RPBE//rev-vdW-DF2 run on the reaction IrCl(CO)3* → IrCl(CO)2* + CO* on Al/Ir-terminated IrAl(110) precovered with 2.0 CH3CH(CH2)CH3 per nm², 1.02 nm² cell (remark: a bond is so stretched that an adsorbate may be little more than its pieces; an adsorbed state may be short-lived; it may split as it lands; further bonds break past the saddle) finished: activation barrier relative to the adsorbed reactant = 0.43 eV
r2SCAN+rVV10//rev-vdW-DF2 run on reaction Ru(chd)(cymene)* → Ru(chd)(cyclo[C(CH(CH₃)₂)CHCHC(CH₂)CHCH])* + H* on ruthenium(0001) covered beforehand with 5.7 CO per nm², 1.59 nm² cell, chd: 1,3-cyclohexadiene, cymene: p-cymene (remark: the same calculation in rev-vdW-DF2 missed its lab check on clean surfaces' barriers) finished: activation barrier relative to the adsorbed reactant = 0.62 eV, ΔE_TS relative to the clean surface (gas-phase reference for both) = 0.03 eV
r2SCAN+rVV10 run on pristine α-Al₂O₃(0001), gain peak (mostly the symmetric C-H stretch of CH3 bonded to N) in the infrared difference spectrum (after less before, reacting groups only, field normal to the surface, 20 cm-1 line width) of the step SiMe2(NMe2)2 → SiMe2(NMe2)* + NMe2*, computational cell 1.4 nm² in area (remark: not checked against measurements; other bonds also changed, which the equation doesn't show; the product may have lower forms) finished: IR intensity gain per cell, expressed as a single line of equal peak height = 26 km/mol
HSE06 run on cubic Sc2O3 in Ia-3, interstitial Au (remark: a lower state may be missing; spin-orbit coupling matters here, and is left out; less sure for a partly filled d or f shell; a charge may not be stable; the host's gap may be too narrow; this method missed its lab check) finished: (+4/+3) charge transition level above the VBM = 0.51 eV, (+4/+3) charge transition level below the CBM = 5.20 eV
HSE06 run on wurtzite GaN, complex formed by a vacant gallium site and a tin atom occupying a gallium lattice site, charge 0, spin 1, about Cs symmetry, nucleus: N with 3 Ga at 1.92 to 1.93 Å, with the most spin, mean of 2 alike finished: integrated p spin density inside the atomic PAW sphere = 0.546 electrons
HSE06 on r2SCAN geometries run on a-In–Ga–Zn–O with cation ratio In:Ga:Zn = 3:1:1, In atom (bonded to 5 O at 2.00 to 2.25 Å), sample 7, generated by quenching, no defect introduced (remark: such values missed their lab check, which had only other elements; a learned potential made the glass) finished: nuclear quadrupole interaction constant C_Q(¹¹⁵In) = -247 MHz
HISS run on beta-Si₃N₄, complex formed by oxygen at an interstitial site and a phosphorus atom occupying a silicon lattice site, spin magnetic moments of 0 and 1 μB in charge states +1 and 0, respectively, metastable in charge state 0 (remark: the pair isn't bound at some charges; such values missed their lab check) finished: emission bandwidth at 0 K for hole capture by a center of charge 0 = 0.85 eV
r2SCAN with a full core hole run on amorphous Ga-Zn oxide (Ga:Zn = 5:1), O atom (of a hydroxyl; neighbours Ga at 1.85 Å (which has 4 O), Zn at 2.12 Å (4 O); H at 0.982 Å; 0.98 Å from the defect) at interstitial H (charge +1; as a hydroxyl; nearest metals Ga at 2.3 Å, Zn at 2.4 Å, Zn at 2.8 Å, Ga at 3.0 Å and Ga at 3.3 Å) (remark: such values missed their lab check; a learned potential made the glass) finished: O K-edge XAS onset shift vs. the same atom in the defect-free structure = 1.68 eV, O K-edge XAS centroid shift vs. the same atom in the defect-free structure = 0.50 eV
r2SCAN+rVV10 run on amorphous SiO₂ with 4.1 OH/nm², band of the C-C stretch of CH3 bonded to C (mixed with the rock of CH3 bonded to C; one mode per cell) at the reacting site before the step O-H* + O-Ru(EtCp)* → (O)2Ru* + EtCpH (earlier: Ru(EtCp)(dmpd) binds at O-H and loses dmpd as Hdmpd; dmpd = 2,4-dimethylpentadienyl), computational cell 1.5 nm² in area (remark: one small patch, and a learned potential made the glass) finished: average length of the stretching bonds = 1.525 angstrom, longitudinal Cartesian force constant between the bonded atoms = 18.1 eV/Å², portion of the band attributable to the stated motion = 38 %
DD-PBE0 on HSE06 geometries run on Si-I, complex formed by substitutional selenium and substitutional indium, charge 0, spin 1/2, about C3v symmetry, nucleus: Si with 4 Si at 2.35 to 2.36 Å, 5.82 Å from the atom with the most spin, mean of 6 alike (remark: probably depends on the cell's size; the isotropic part lacks core polarization) finished: Fermi-contact hyperfine coupling a for silicon-29 = -19.4 MHz, axial component b of the ²⁹Si hyperfine tensor (A∥ = a + 2b) = -0.53 MHz
PBEsol run on amorphous HfO2 with 6.7 OH per nm², band of the bend of OH bonded to two Hf (the 4th highest in wavenumber of 6 such; 2 modes per cell), 1.2 nm² cell (remark: not checked against measurements; one small patch, and a learned potential made the glass; rough, from few k-points) finished: absolute IR intensity A per cell (E ∥ surface, both directions summed) = 300 km/mol
rev-vdW-DF2 run on reaction Ti(N(CH3)2)3Cp(g) + 5/2 SiH2Cl2(g) → TiSi2(s) + CpH(g) + 3 CH3NCH2(g) + 1/2 SiCl2(g) + 3/2 H2(g) + 4 HCl(g) (remark: this method missed its lab check, putting depositions too far uphill) finished: ΔE_el for the reaction = 7.75 eV, reaction Gibbs energy at 200 °C with all gaseous species at partial pressures of 1 bar = 2.81 eV, reaction Gibbs energy at 300 °C with all gaseous species at partial pressures of 1 bar = 1.91 eV, reaction Gibbs energy at 400 °C with all gaseous species at partial pressures of 1 bar = 1.00 eV
HSE06 run on tetragonal rutile SnO₂, complex formed by a zinc atom occupying a tin lattice site and an aluminum atom occupying a tin lattice site, charge -2, spin 1/2, about Cs symmetry, nucleus: Sn with 6 O at 1.99 to 2.12 Å, 3.67 Å from the atom with the most spin finished: net unpaired spin inside the atomic Voronoi polyhedron = 0.000 electrons
RPBE run on N at the coincidence interface of Ir(111) with N-terminated WC-type TaN(0001), Γ = 1/1.02 atoms/nm², 16:13 interface supercell, twisted by 13.9°, TaN lattice strained 2.7% and 2.7% (remark: the same calculation in r2SCAN missed its lab check; an idealized interface, with no sites tried inside the TaN; the fracture surfaces are metastable) finished: Rice-Wang strengthening energy per solute atom (positive = strengthening, negative = embrittling), solute remaining on the TaN surface = -0.48 eV
PBEsol run on ferroelectric orthorhombic (Pca2_1) Hf₀.₇₅Zr₀.₂₅O₂ with 6.25% uncompensated oxygen vacancies (per O site), zero external stress, single Hf₂₄Zr₈O₆₀ SQS cell, concerted ferroelectric switching via tetragonal geometry (remark: not checked against measurements) finished: switching barrier E_b = 78.7 meV per formula unit, energy offset of the reversed-polarization state from the starting state, without dopant migration = 10.6 meV per formula unit, c-axis spontaneous polarization, half the polarization change on switching = 56.7 μC/cm²
HSE06 run on an O vacancy near the interface of Si2N2O on Si(001), 4.5 Å into the amorphous Si2N2O from interface 1, at a site bonded to 2 Si (remark: one site in one model; shallow levels aren't counted) finished: q for all E_F within the Si band gap = 0.00 e